Q: What does r²SCAN+rVV10 give for tetragonal Ti2MoHg (P4/mmm)?
A: The formation energy is -0.20 eV atom⁻¹.

Q: What does PBEsol give for tetragonal MnSi2 (I4/mmm)?
A: The formation energy is -0.41 eV atom⁻¹.

Task: estimate the HSEsol result for tetragonal Mg11Hg4SnTe16 (P-4m2).
Answer: formation energy -0.74 eV atom⁻¹

Q: What does r²SCAN+rVV10 give for NdOsSi (P4/nmm)?
A: The formation energy is -0.68 eV atom⁻¹.

Q: What does r2SCAN give for monoclinic SrSi7N10 (Pc)?
A: The formation energy is -1.31 eV atom⁻¹.

Q: What does r²SCAN+rVV10 give for orthorhombic Cs4PdTe2Br2 (Cmmm)?
A: The formation energy is -1.43 eV atom⁻¹.

Q: What does r2SCAN give for tetragonal MgHgSi2P4 (I-4)?
A: The formation energy is -0.33 eV atom⁻¹.

Q: What does r2SCAN give for triclinic Li6Be2O5 (P-1)?
A: The formation energy is -2.27 eV atom⁻¹.

Task: estimate the r2SCAN result for hexagonal In2Mo4N3 (P-6m2).
Answer: formation energy -0.21 eV atom⁻¹

Q: What does HSE06 give for trigonal Y3Ta7O22 (P-31c)?
A: The formation energy is -3.20 eV atom⁻¹.

Task: estimate the r2SCAN result for trigonal Y10Hf13N24 (P-3m1).
Answer: formation energy -1.95 eV atom⁻¹

Task: estimate the r2SCAN result for orthorhombic Nb2SiP2 (Pmmn).
Answer: formation energy -0.86 eV atom⁻¹

Task: estimate the r2SCAN result for Ti4WN5 (I4/m).
Answer: formation energy -1.54 eV atom⁻¹

Q: What does r2SCAN give for triclinic Ca14Ac7P6NI28 (P1)?
A: The formation energy is -1.77 eV atom⁻¹.

Q: What does r2SCAN give for hexagonal Ti4C3Sb (P6_3/mmc)?
A: The formation energy is -0.88 eV atom⁻¹.

Q: What does r²SCAN+rVV10 give for trigonal Na2La2Th5 (P-3m1)?
A: The formation energy is 0.02 eV atom⁻¹.

Q: What does r2SCAN give for Mg2B2O5 (P21/c)?
A: The formation energy is -2.85 eV atom⁻¹.

Task: estimate the HSE06 result for tetragonal Na3Cu9P4S16 (P-4m2).
Answer: formation energy -0.53 eV atom⁻¹

Task: estimate the r2SCAN result for tetragonal Fe7Cu6Si3 (P4/mmm).
Answer: formation energy -0.11 eV atom⁻¹

Task: estimate the HSE06 result for Li2Mg3ZrO6 (Fddd).
Answer: formation energy -2.79 eV atom⁻¹

Task: estimate the r2SCAN result for monoclinic Ca2P2O7·H2O (P2_1/c).
Answer: formation energy -2.57 eV atom⁻¹
As measured, CaHPO4 (P-1) has a formation enthalpy of -435.2 kcal/mol (298 K).

Task: estimate the HSE06 result for tetragonal ZnInS2Cl (I-4).
Answer: formation energy -0.93 eV atom⁻¹

Q: What does r²SCAN+rVV10 give for monoclinic PbPtI6 (C2/c)?
A: The formation energy is -0.36 eV atom⁻¹.

Q: What does r²SCAN+U give for trigonal Rb2Ba2Mn3TeO12 (P-3m1)?
A: The formation energy is -2.08 eV atom⁻¹.

Q: What does r2SCAN give for Ni2SnSe3 (P21)?
A: The formation energy is -0.28 eV atom⁻¹.

Q: What does r2SCAN give for monoclinic TiGe2O6 (C2)?
A: The formation energy is -2.24 eV atom⁻¹.

Task: estimate the r²SCAN+rVV10 result for hexagonal PdTe3 (P6_3mc).
Answer: formation energy -0.19 eV atom⁻¹

Q: What does r²SCAN+U give for Cs2Li2CoO4 (P-1)?
A: The formation energy is -1.61 eV atom⁻¹.

Task: estimate the HSE06 result for DyCu31O48 (R3).
Answer: formation energy -0.34 eV atom⁻¹

Task: estimate the r²SCANh result for Zn16ReP7N24 (Pm).
Answer: formation energy -0.49 eV atom⁻¹

Q: What does r2SCAN give for monoclinic Hf3SnO2(AsO4)4 (Cm)?
A: The formation energy is -2.25 eV atom⁻¹.

Task: estimate the r2SCAN result for Zr3CuS (Cmcm).
Answer: formation energy -0.81 eV atom⁻¹